Computed values

Q: What does optB88-vdW//rev-vdW-DF2 give for splitting of Ru(CO)₅* into Ru(CO)₄* and CO* on the (0001) face of ruthenium with preadsorbed hydrogen at 10.1 × 10¹⁴ cm⁻² (lateral cell area: 1.59 nm²) (remark: the same calculation in rev-vdW-DF2 missed its lab check on clean surfaces' barriers; the search may have missed a lower arrangement of the layer)?
A: The transition-state level on the energy profile, with the gas-phase reactant as zero is -3.62 eV and the transition-state energy relative to that on the clean surface, both referenced to the gas phase is 0.70 eV.

Task: estimate the DFT (PBEsol) result for (La, H) co-doped rutile TiO₂ (1 Ti-site La and 1 interstitial H in 16 f.u.) (space group P1, fully optimized lattice, most stable atomic arrangement found) (remark: not checked against measurements; the rutile cell is partly reconstructed; the rutile cell can't hold a distortion that may lower it).
Answer: lowest Γ-point optical phonon frequency (49-atom cell, no LO-TO splitting) 43 1/cm and maximum optical phonon frequency at Γ (49-atom cell, LO–TO splitting neglected) 3147 1/cm

Q: What does transition-state theory on r²SCAN+rVV10 give for the etch step *AuF2 + *F → AuF3(g) (the Au is an adatom, and takes F from the terrace) on Au(111) with 7.7×10¹⁴ F/cm² on its terrace (A = 1.16 nm² per surface cell) (remark: not checked against measurements; a higher saddle may lie on the way; a lower path may exist; a structure isn't fully relaxed; the products lie above the transition state)?
A: The log10(k [s⁻¹]) of the activated step at 25 °C is 0.4, the log10(k [s⁻¹]) of the activated step at 250 °C is 5.5 and the log10(k [s⁻¹]) of the activated step at 600 °C is 8.2.

Task: estimate the harmonic transition-state theory on r²SCAN+rVV10//rev-vdW-DF2 result for the decomposition of surface-bound Rh(CH₂CHCHCH₂) to surface-bound Rh(CH₂CHCCH₂) and hydrogen adatom on Rh(211) (remark: the same calculation in rev-vdW-DF2 missed its lab check on barriers; the slab's lower magnetic state isn't used).
Answer: log10(k_f/s⁻¹) at 200 °C 5.6, log10(k_f/s⁻¹) at 300 °C 6.8, log10(k_f/s⁻¹) at 400 °C 7.7 and log10 k_b (s⁻¹ per site, unit coverages) at 300 °C 6.5

Task: estimate the rev-vdW-DF2 result for an adlayer of Cp on Si-terminated hexagonal MoSi2(10-11) (lateral cell area: 1.07 nm²) (remark: not checked against measurements).
Answer: ΔE_f per adsorbate at 0.9 nm^-2 vs. CH₄(g) and H₂(g), mean 5.37 eV, ΔE_f per adsorbate at 1.9 nm^-2 vs. CH₄(g) and H₂(g), mean 5.51 eV, ΔE_f per adsorbate at 2.8 nm^-2 vs. CH₄(g) and H₂(g), mean 5.60 eV, ΔE_f per adsorbate at 3.7 nm^-2 vs. CH₄(g) and H₂(g), mean 5.65 eV and ΔE_f per adsorbate at 5.6 nm^-2 vs. CH₄(g) and H₂(g), mean 6.26 eV

Task: estimate the rev-vdW-DF2 result for the reaction AlH3(N(CH3)3)* → AlH2(N(CH3)3)* + H* on Al/Sc-terminated Al3Sc(111) precovered with 16.4 Al per nm² (lateral cell area: 1.16 nm²) (remark: this method missed its lab check on clean surfaces' barriers; the barrier may be too high, as the path starts above the reactants' lowest state; the surface itself rearranges).
Answer: transition-state level on the energy profile, with the gas-phase reactant as zero -0.74 eV

Q: What does r²SCAN+rVV10 give for Si2Cl6 adsorbed on fluorinated monoclinic HfO2(-111), with 18.3 F per nm² (coverage 0.76 per nm², intact) (remark: not checked against measurements; the surface is metastable, as it has a lower form)?
A: The energy of adsorption, negative when adsorption is favorable is -0.56 eV.

Task: estimate the r²SCAN+rVV10 result for an O atom (in C5HF6O2, which has no bond to the surface; bonded to C; accepting an H bond from O; one of 2 alike) of reacted hexafluoroacetylacetone (enol) (split into C5HF6O2 (with no bond to the surface) and H (on N)) on amorphous Si2N2O with 1.7 NH2, 3.4 OH and 3.4 NH per nm² (surface coverage 0.85 nm⁻²) (remark: one small patch, and a learned potential made the glass; the surface is metastable, as it has a lower form; other products may be lower).
Answer: r(O-C) 1.24 Å, H···acceptor distance of the hydrogen bond accepted from O 1.96 Å and height above the topmost non-hydrogen atom of the adsorbate-free surface 0.2 Å

Task: estimate the r²SCAN+rVV10 result for MeSH adsorbed on α-cristobalite SiO2(101) with 4.9 single silanols per nm² (adsorbed as the whole molecule, 0.61 per square nanometre).
Answer: shortest donor-H-to-acceptor distance in O-H···S hydrogen bonds from the surface 2.22 Å, largest S-C bond length change, adsorbed minus free molecule 0.005 Å, largest S-H bond length change, adsorbed minus free molecule 0.003 Å and largest C-H bond length change, adsorbed minus free molecule -0.001 Å

Task: estimate the r²SCAN + Boltzmann transport with a constant relaxation time result for hexagonal Pd₂Si (DFT-r2SCAN optimised crystal structure) (remark: this method missed its lab check on Hall coefficients for a constant mean free path; the mean Hall coefficient's sign depends on the scattering that is assumed).
Answer: ordinary R_H (B ∥ a, B → 0, 295 K) 2.38 ×10⁻¹⁰ m³/C, low-field ordinary Hall coefficient R_H at 295 K for B ∥ c -6.81 ×10⁻¹⁰ m³/C and direction-averaged ordinary low-field Hall coefficient R_H at 295 K (negative for electrons) -0.683 ×10⁻¹⁰ m³/C

Q: What does optB88-vdW//r²SCAN+rVV10 give for the reaction Si(NCO)4 → Si(NCO)3* + NCO* on clean (110) surface of molybdenum (slab cell with a surface area of 1.12 nm²) (remark: not checked against measurements)?
A: The reaction energy from the separated reactants to the adsorbed products is -4.23 eV.

Q: What does r²SCAN+rVV10 give for initially bare Al(111), after adsorbing 21.8 H per nm² (0.83 nm² cell) (remark: a rebuilt layer, which a real surface needn't reach; from a provisional projection)?
A: The mean ICOHP of the intact Al–Al back bonds before modification, for surface Al bonded to 1 H of the added atoms is -1.95 eV and the ⟨ICOHP⟩ of intact Al–Al backbonds, after modification, surface Al with 1 added H is -1.90 eV.

Task: estimate the DD-RSH-CAM result for Ga on C's site in C (space group Fd-3m) (remark: this method missed its lab check on levels).
Answer: no-phonon line energy for electron trapping by the defect in charge state 0 4.34 eV, relaxation energy for electron capture in charge state 0 0.21 eV, avg. phonon energy (e⁻ capture at q = 0) 139 meV, lower bound to the Huang-Rhys S factor for electron capture at a centre in charge state 0 1.5, classical nonradiative multiphonon (NMP) barrier for electron capture in charge state 0 20.57 eV and E_em (radiative e⁻ capture, initial charge 0) 4.13 eV

Q: What does r2SCAN meta-GGA give for the C54 TiSi₂(001)/TiSi₂(001) interface with 6.8 S atoms/nm² (close-packed rows parallel across the stack, lowermost layer listed first, axes a, b, c in order of increasing length) (remark: an idealized interface; a lower structure may exist)?
A: The sulfur net Bader charge per unit area is -8.7 e/nm².

Q: What does RPBE give for V_Hf on the Al/Hf-terminated (111) surface of CrB-type HfAl (unreconstructed surface, lowest-energy termination) (remark: the same calculation in r2SCAN missed its lab check on pure metals' adatoms; its lowest form is Al vacancy plus Al on Hf's site; a lower path may exist)?
A: The E_m⊥, migration barrier perpendicular to the [101̄] direction is 1.75 eV, the diffusion activation energy normal to [101̄], including the defect formation energy, for the stoichiometric crystal at 300 °C is 2.50 eV and the E_TS − E(lowest metastable state) on the migration path across [101̄] is 1.61 eV.

Task: estimate the PBEsol + transition-state theory with r²SCAN vibrations result for NbSi2 (space group P6222) (stoichiometric crystal) (remark: the same calculation in r2SCAN missed its lab check on diffusion in compounds; a lower path may exist).
Answer: Arrhenius activation energy of the basal-plane mass-transport diffusion coefficient of complete formula units (not a tracer coefficient) at 300 °C 6.55 eV, log10 of the mass-transport (not tracer) diffusion coefficient of whole formula units in cm²/s at 100 °C in the basal plane -88.0, log10 of the mass-transport (not tracer) diffusion coefficient of whole formula units in cm²/s at 300 °C in the basal plane -57.0 and log10 of the mass-transport (not tracer) diffusion coefficient of whole formula units in cm²/s at 400 °C in the basal plane -48.5

Task: estimate the optB88-vdW//r²SCAN+rVV10 result for the reaction RuCpEt(CO)2 → Ru(C5H5)Et(CO)* + CO (RuCpEt(CO)2 = dicarbonyl(cyclopentadienyl)(ethyl)ruthenium) on AlN(0001) with 0.75 ML NH₂ + 0.25 ML NH₃ on the surface Al atoms (slab cell with a surface area of 1.00 nm²) (remark: r2SCAN+rVV10 missed its lab check on barriers; a lower path may exist; the polar slab has an unscreened field).
Answer: E_a from the adsorbed state 2.09 eV and E_TS − E(separated reactants) 1.35 eV

Task: estimate the r²SCAN ΔSCF on r²SCAN+rVV10 geometries result for an O atom (bonded to N, and to Al of the surface) of intact adsorbed N2O on bare α-Al2O3(0001) (coverage 0.73 per nm²) (remark: not checked against measurements).
Answer: initial-state part of BE(O 1s) − BE(1s of N-bonded O in N₂O gas) 1.55 eV

Task: estimate the ωB97M-V/SMD//B3LYP-D4 result for Si-O bond breaking by acid hydrolysis (H₃O⁺, aqueous) in the SiF₃-OSiF₃ cluster model of SiO₂ (plus 3 explicit H2O, etchant conc. 1 M, proceeding associatively) (remark: this method missed its lab check; probably too high, as the hydronium must stay beside the bond).
Answer: effective activation Gibbs energy at 25 °C (maximum rise above the lowest preceding minimum, reactants included) 66.4 kJ mol⁻¹, common logarithm of the transition-state theory (TST) rate per bond per second in 1 molar etchant at 25 °C 1.2 and log k_2 (Eyring, per bond, k_2 in M⁻¹ s⁻¹, 25 °C, infinite dilution) 1.2

Q: What does r²SCAN+rVV10 give for the etch step (*Ge)2(*GeCl)SiCl → the surface without it + SiCl2(g) (SiCl2 leaving, with its neighbour's Cl; Ge in place of three of the site's Si neighbours) on Si(100)-(2×1):Cl with one Cl on each dimer atom (A = 1.18 nm² per surface cell)?
A: The change in zero-point energy from initial state to transition state is -0.08 eV.

Q: What does PBE0-D3(BJ) give for the gas-phase reaction Ti(N(CH3)2)2Cl2 → Ti(N(CH3)2)Cl2 + N(CH3)2 (remark: not checked against measurements)?
A: The heat of reaction, ΔH, at 298 K is 296.0 kJ mol⁻¹ and the ΔS_rxn (298 K, 1 bar) is 185 J/(mol K).

Q: What does rev-vdW-DF2 give for the elementary step CHCC* → CHC* + C* on the silicon-terminated (011) surface of PtSi (indexed with b < a < c) (remark: the surface itself rearranges)?
A: The carbon–carbon distance in the transition structure (bond being broken) is 2.68 Å, the abs(ν_imag) at the TS, rigid slab is 166 1/cm, the q_Bader(ads) at the TS is -2.35 e and the ZPVE correction to the forward barrier height is -0.06 eV.

Task: estimate the r²SCAN+rVV10 result for one NO molecule in a-SiCN:H (39 at.% H, Si₃₆N₂₂C₂₈H₅₄) (diffusion bottleneck in a single cell, its center 1.97 Å from the closest atom of the guest-free glass, closest contact d(N–H) = 2.09 Å) (remark: not checked against measurements; the glass is a bond-switching model; the search can miss sites where the gas takes an electron or reacts).
Answer: gas permeation barrier, taken as the maximum insertion energy along the easiest path through the glass with respect to the free gas 0.14 eV, percolation barrier for diffusion through the glass, measured from the deepest site 0.42 eV and ZPE-corrected minus uncorrected permeation barrier 0.04 eV

Task: estimate the DFT-LDA result for MgO:Be (rock salt, 1 Be_Mg in 16 f.u.) ((001) film clamped to the lattice of NbN, space group Cm, pseudocubic axes a ≤ b) (remark: the same calculation in PBEsol on the r2SCAN+rVV10 structure missed its lab check).
Answer: a-axis high-frequency permittivity ε_∞ 3.25, clamped-ion permittivity along the b axis 3.25 and electronic (ion-clamped) permittivity along c 3.10